r²SCAN gives Ta5Nb in #10 (+1% biaxial strain in the (001) plane) a density of states within about 0.2 eV of the Fermi level of 1.252 states/eV per atom, an energy relative to the unstrained cell of 2.980 meV/atom and a mean in-plane stress, positive in tension of 2.658 GPa.

PET-MAD-S 1.6 (machine-learned potential) gives InGa2P3 in #44 a volume of 21.9 Å³ per atom.

GGA-PBEsol gives NbPt3 in Pm-3m (remark: without LO-TO splitting) a highest zone-center phonon frequency of 171 cm⁻¹.

PBE+U predicts that MnAl2O4F in #145 has a net magnetic moment of 0.50 μB per atom.